First-principles data

Within r2SCAN+rVV10+SOC, V substituting for Zr in Zr3Mo3N4 [R32] (1 in 12) (remark: doubtful: it includes the strain energy of another functional's geometry) is found to have a substitution energy E_sub of 1.11 eV.

A substitutional indium impurity at the zinc site (site 1 of 3) in orthorhombic HgZn2O3 [Fdd2, no. 43] (on 1 of 8 sublattice sites) was studied in DFT (PBEsol), where its substitution energy E_sub equals -0.30 eV.

A substitutional hafnium impurity at the vanadium site in cubic VIr3 [Pm-3m, no. 221] (on 1 of 8 sublattice sites) was studied in DFT (PBEsol), where its substitution energy E_sub equals -1.08 eV.

Within MACE-MPA-0 (machine-learned potential), La substituting for Mo in MgMoN2 [P63/mmc] (1 in 8) is found to have a substitution energy E_sub of 2.49 eV.

A substitutional silver impurity at the magnesium site in tetragonal ordered LiMg0.5Cd0.5Bi [P-4m2, no. 115] (on 1 of 4 sublattice sites) was studied in optPBE-vdW (remark: doubtful: it includes the strain energy of another functional's geometry), where its substitution energy E_sub equals 1.06 eV.

Within MACE-MPA-0 (machine-learned potential), a substitutional barium impurity at the potassium site in hexagonal ordered Cs2.5K0.5Bi [P-6m2, no. 187] (on 1 of 4 sublattice sites) is found to have a substitution energy E_sub of -0.39 eV.

Within BEEF-vdW, Pb substituting for Si in Ta2Si [I4/mcm] (1 in 8) (remark: doubtful: it includes the strain energy of another functional's geometry) is found to have a substitution energy E_sub of 5.03 eV.

Within SevenNet-0 (machine-learned potential), S substituting for O in Ba2YSnO6 [Fm-3m] (1 in 18) is found to have a substitution energy E_sub of 0.74 eV.

A substitutional platinum impurity at the chromium site in rhombohedral CrGa2AlO6 [R3, no. 146] (on 1 of 4 sublattice sites) was studied in DFT (r2SCAN), where its substitution energy E_sub equals 6.73 eV.

Lead on a lattice site in γ-Ni (on 1 of 27 sublattice sites) was studied in DFT (r2SCAN) (remark: doubtful: it includes the strain energy of another functional's geometry), where its substitution energy E_sub equals 1.83 eV.

A substitutional lead impurity at the thallium site (site 1 of 2) in monoclinic ordered Cs0.5Rb0.5TlI2 [P2/m, no. 10] (on 1 of 8 sublattice sites) was studied in BEEF-vdW (remark: doubtful: it includes the strain energy of another functional's geometry), where its substitution energy E_sub equals 1.64 eV.

Within HSE06+D3(BJ), a substitutional tellurium impurity at the sulfur site (site 2 of 3) in monoclinic TiS3 [P21/m, no. 11] (on 1 of 24 sublattice sites) (remark: doubtful: it includes the strain energy of another functional's geometry) is found to have a substitution energy E_sub of 0.99 eV.

A substitutional lead impurity at the indium site in trigonal HfPdIn [P31m, no. 157] (on 1 of 9 sublattice sites) was studied in rev-vdW-DF2 (remark: doubtful: it includes the strain energy of another functional's geometry), where its substitution energy E_sub equals 1.05 eV.

A substitutional potassium impurity at the strontium site (site 2 of 2) in pseudowollastonite-type SrSiO3 (on 1 of 6 sublattice sites) was studied in SevenNet-0+D3(BJ) (machine-learned potential), where its substitution energy E_sub equals 4.63 eV.

A substitutional mercury impurity at the aluminum site (site 1 of 2) in tetragonal CuAl3 [I4/mmm, no. 139] (on 1 of 24 sublattice sites) was studied in optB86b-vdW (remark: doubtful: it includes the strain energy of another functional's geometry), where its substitution energy E_sub equals 0.46 eV.

Within DFT (PBEsol), a substitutional aluminum impurity at the zinc site (site 5 of 7) in trigonal ordered Cd0.125Zn0.875Te [P3m1, no. 156] (on 1 of 21 sublattice sites) is found to have a substitution energy E_sub of 1.17 eV.